First-principles data

Within MACE-MPA-0 (machine-learned potential), CoNi₃B₂ [C2, monoclinic] is found to have a volume per atom of 8.8 Å³ per atom.
La₂NiS₄ [I4/mmm, tetragonal] was studied in DFT-PBE, where its DOS within ~0.2 eV of EF equals 0.725 states/eV per atom, its degree of spin polarisation around EF equals -49.91 % and its maximum spin magnetic moment on a single atom equals 0.703 μB.
Within PBE+rVV10L, LiCaSn [P6₃/mmc, hexagonal] (remark: doubtful: it includes the strain energy of another functional's geometry) is found to have a ΔHf of -0.43 eV atom⁻¹.
ScAlN₂ [P4/mmm, tetragonal] (+3% biaxial strain in the (100) plane) was studied in DFT-PBE, where its lowest ω_opt(Γ) (< 0 if imaginary) equals -145.3 cm⁻¹.
BaPbHf2O6 [Pmm2] was studied in DFT-PBE (remark: without LO-TO splitting), where its ω_max(Γ) equals 713 cm⁻¹.
RuRhCo2Al4 [Pmm2] was studied in DFT-PBE, where its DOS within ~0.4 eV of EF equals 0.383 states/eV per atom.
Within PBE+U, orthorhombic perovskite lanthanum chromium oxide is found to have a magnetization M of 0.00 μB/atom.
Within PBE+D3(BJ), Ti₃ReS₈ [P6̄m2, hexagonal] (on the lattice of Mo3ReS8) is found to have a magnetization M of 0.02 μB/atom.
Within DFT-HSE06, Hf₂TiO₆ [Immm, orthorhombic] (on the lattice of Hf2ZrO6) is found to have a theoretical electronic band gap of 2.97 eV.
Within DFT-PBE, vanadium aluminium carbide MAX phase (+3% uniaxial strain along [0001], other dimensions held) is found to have a DOS within ~0.2 eV of EF of 0.584 states/eV per atom.
Zr₈Al₄CN₃ [P3̄m1, trigonal] was studied in PET-OMat-S (machine-learned potential), where its incompressibility equals 125 GPa.
SiC [Pm] was studied in WC, where its theoretical electronic band gap equals 0.00 eV. Experiment gives SiC (α (hexagonal), P63mc) a band gap of 3.0 eV.